Computed values

1. CaPd2Zn2 (I4/mmm): r²SCAN+D3(BJ)-ATM calculated band gap 0.00 eV
2. MgPb4S4Se (C2/m): HSE06 calculated band gap 1.12 eV